Task: estimate the rev-vdW-DF2 result for Ir(hfac)(CO)2 adsorbed on Ir(111) precovered with 1.2 hfac per nm² (1.61 nm² cell, hfac: hexafluoroacetylacetonate).
Answer: net Bader charge on the adsorbate -0.22 e, work function change on adsorption -0.27 eV and highest harmonic wavenumber of the adsorbate 3156 cm-1

Q: What does rev-vdW-DF2 give for hydrogen adatom on (CH₃)₃CN-precovered molybdenum (321) (3.0 × 10¹⁴ (CH₃)₃CN per cm²) (slab area 1.67 × 10⁻¹⁴ cm² per cell) (remark: the layer has a lower arrangement that the search missed; the search may have missed a lower arrangement of the layer)?
A: The net Bader charge on the adsorbate is -0.44 e, the work function change on adsorption is 0.04 eV and the highest harmonic wavenumber of the adsorbate is 1357 cm-1.

Task: estimate the rev-vdW-DF2 result for Rh(CH2CHCH2)3 adsorbed on Rh(111) precovered with 7.6 CO per nm² (1.57 nm² cell) (remark: an adsorbed state may be short-lived).
Answer: net Bader charge on the adsorbate 0.76 e, work function change on adsorption -2.05 eV and highest harmonic wavenumber of the adsorbate 3182 cm-1

Q: What does rev-vdW-DF2 give for adsorbed CH₂C(CH)N on Co/Si-terminated CoSi₂(110)?
A: The net Bader charge on the adsorbate is -2.45 e, the work function change on adsorption (one adsorbate per 1.21 nm²) is -0.42 eV and the highest harmonic wavenumber of the adsorbate is 2986 cm-1.